Calculated properties

When neutral antisite Zn on the Pt sublattice (Zn_Pt) (site 3 of 3) in orthorhombic Pt5PdZn2 (Pbam) (32-atom supercell, referenced to the pure elements) is calculated with r2SCAN, the formation energy is -0.74 eV. When a neutral N interstitial (N_i) in cubic FePd7 (Fm-3m) (32-atom host supercell) is calculated with vdW-DF-C09, the mean density of states in a window of roughly ±0.4 eV centred on EF is 1.226 states/eV per atom, the DOS spin polarization near EF is -26.52 %, the total spin magnetic moment of the cell is 19.15 μB and the highest spin moment of any atom is 3.409 μB.